Simulation summary

r2SCAN meta-GGA predicts that H interstitial in low-density amorphous InGaZnO4 (4.75 g/cm³) (independent structural model 7 with 168 atoms) (remark: a learned potential made the glass; not checked against measurements; the RPA puts such levels lower in energy) has a level depth E_C − ε(+1/-1) with each charge at its own most stable site (charge -1 limited to the hydride form) of -0.80 eV and an E_C − ε(+1/-1) with each charge state at its lowest-energy site of -0.20 eV.